DFT results

We ran TASK on interstitial H near the GeO2/Ge(001) interface (0.1 Å into the Ge from interface 2, bonded to 1 O at charge +1, bonded to 1 O at charge -1) (remark: one site in one model; the H stays a proton, with its electrons on the stack's own atoms; the same calculation in HSE06 missed its lab check) and found that its transition level above valence band of Ge (+1/-1) is 0.35 eV.